Simulation summary

According to LC-ωPBE-D3(BJ)/SMD//B3LYP-D4 with no outer waters, the aqueous conversion of [MoF3(OH)2(H2O)]⁻ (distorted octahedral, triplet) to [MoF3(OH)2]⁻ (trigonal bipyramidal, triplet) (water gained or lost referenced to the liquid) (remark: not checked against measurements) has a ΔG⦵ at 25 °C of 1.9 kJ/mol.

At the r²SCAN+rVV10 level, a free-standing (111) film of 5 cation layers cut from non-polar orthorhombic (Pbcn) HfO2 (indexed on a 4.9 × 5.7 × 5.2 Å cell, at +1.5% biaxial strain, bare) (remark: not checked against measurements) shows a cation layer 1 effective coordination number (layers numbered from the surface, mean of top and bottom) of 4.8, a cation layer 2 effective coordination number (layers numbered from the surface, mean of top and bottom) of 5.8 and a cation layer 3 effective coordination number (layers numbered from the surface, mean of top and bottom) of 5.9.

According to ωB97M(2)//PBE0-D3(BJ), the gas-phase reaction GeH2Br2 → GeHBr2 + H has a BDE_298 of 334.4 kJ/mol.

At the r²SCAN-D4//ωB97X-D3(BJ) level, the product complex of the gas-phase reaction Si(CH3)3(OCH3) + Si(OH)3(Si(OH)3) → Si(CH3)3(Si(OH)3) + Si(OH)3(OCH3) (singlet; second reactant: a molecular model of an oxygen vacancy, which is an Si-Si bond; surface modeled: silica) (remark: not checked against measurements) shows a H − H(separated reactants) at 298 K of -69.4 kJ/mol.